Calculated properties

According to SevenNet-0 (machine-learned potential), Cd2Hg3ZnS6 (space group Cm) has a compression modulus of 52 GPa.
According to LDA, Pb3Cl3I2Br (space group R3) has a compression modulus of 22 GPa.
At the r²SCAN+D3(BJ) level, InSiS3 (space group C2/m) shows a compression modulus of 28 GPa.
At the GFN1-xTB (tight binding) level, W2Mo2S7Se (space group P3m1) (remark: doubtful: it relaxed to a cell whose proportions differ from the given one's by over 8%) shows a compression modulus of 58 GPa.
At the PBEsol level, α-quartz GeO2 (space group P3221) shows a compression modulus of 38 GPa. Experiment gives it a bulk modulus of 26.5 GPa (quartz structure, isothermal, fitted pressure derivative 16.8, static compression).
At the r2SCAN level, Ba3Pd3Zn3CdSi2 (space group Cm) shows a compression modulus of 52 GPa.
According to PET-MAD-S 1.6 (machine-learned potential), TiRhPt (space group P63/mmc) has a compression modulus of 198 GPa.
At the MACE-MPA-0 (machine-learned potential) level, Zr3IrAu2Zn3 (space group P-62m) shows a compression modulus of 117 GPa.
According to PBEsol, TaV5Pd4 (space group Cmmm) (remark: doubtful: it relaxed to a cell whose proportions differ from the given one's by over 8%) has a compression modulus of 203 GPa.
According to PET-OMAD-S (machine-learned potential), YScCS (space group P-6m2) has a compression modulus of 115 GPa.
According to PET-OMAD-S (machine-learned potential), BeHgZnSe3 (space group Imm2) has a compression modulus of 62 GPa.
According to PBEsol, V2Mn3Si (space group R-3m) has a compression modulus of 244 GPa.
According to rev-vdW-DF2, GaAsSiSe (space group P3m1) has a compression modulus of 32 GPa.
At the SevenNet-0 (machine-learned potential) level, Hg3Be2Se5 (space group R3m) shows a compression modulus of 52 GPa.
At the PET-MAD-S 1.6 (machine-learned potential) level, KYPo2 (space group P63/mmc) shows a compression modulus of 30 GPa.
According to PBEsol, Hf3ZrC (space group Pm-3m) has a compression modulus of 145 GPa.
At the PET-OMat-S (machine-learned potential) level, CdZn5S4Se2 (space group P3m1) shows a compression modulus of 61 GPa.
At the PBEsol level, ZrCdZn2 (space group F-43m) shows a compression modulus of 101 GPa.
At the HSE06 level, W3Si4 (space group I4/mmm) shows a compression modulus of 255 GPa.
According to r2SCAN, BeInAlSe4 (space group I-4) has a compression modulus of 47 GPa.
At the PET-OMAD-S (machine-learned potential) level, YGe3 (space group Pm-3m) shows a compression modulus of 80 GPa.
According to PET-OMat-S (machine-learned potential), CaAu2P (space group Cm) has a compression modulus of 73 GPa.
According to PET-OMat-S (machine-learned potential), Cd3HgSSe2Te (space group Cm) has a compression modulus of 43 GPa.
According to PBEsol, CaAg2Se4 (space group I41/a) has a compression modulus of 43 GPa.